Q: What does hybrid DFT (HSE06) give for Mg2Sc3Cu [P4/mmm] (remark: doubtful: it includes the strain energy of another functional's geometry)?
A: The E_f is -0.12 eV atom⁻¹.

Task: estimate the DFT-PBEsol result for CaPd12Sn3 [P4/mmm, tetragonal].
Answer: E_f -0.52 eV atom⁻¹

Q: What does DFT (LDA) give for ordered Sr3.5Ca0.5NiS6 [R32, rhombohedral] (remark: doubtful: it includes the strain energy of another functional's geometry)?
A: The E_f is -1.79 eV atom⁻¹.

Q: What does WC give for Sc2Te3 [Fddd, orthorhombic] (remark: doubtful: it includes the strain energy of another functional's geometry)?
A: The E_f is -1.26 eV atom⁻¹.